Crystal; System; Method; IAO net charge q(Ge) of the central atom [e]; IAO charge on the leaving Ge [e]
third transition state in the aqueous cleavage of the Ge-Ge bond of Ge(OH)2-Ge on an edge of a ten-atom cage cut from germanium and capped with H, as on a (100) face (a cluster model of germanium) by HF2⁻; "3 further explicit waters, etchant at 1 mol/L, associative path; at this point: 2 H transfers"; ωB97M-V/SMD//B3LYP-D4; 1.38; -0.23